DFT results

YZnGe in P-6m2 | r²SCAN | zz component of the Ge electric-field-gradient tensor in its principal axis system -1.57 ×10²¹ V/m² | electric field gradient asymmetry η at the germanium nucleus 0.00 | Ge NQCC (absolute value) 7.45 MHz | frequency of the uppermost Ge NQR line 1.24 MHz
tetragonal VNi6Ga in No. 123 | r²SCAN | zz component of the V electric-field-gradient tensor in its principal axis system 1.05 ×10²¹ V/m² | electric field gradient asymmetry η at the vanadium nucleus 0.00 | V NQCC (absolute value) 1.32 MHz | frequency of the uppermost V NQR line 0.284 MHz | zz component of the Ga electric-field-gradient tensor in its principal axis system 0.48 ×10²¹ V/m² | electric field gradient asymmetry η at the gallium nucleus 0.00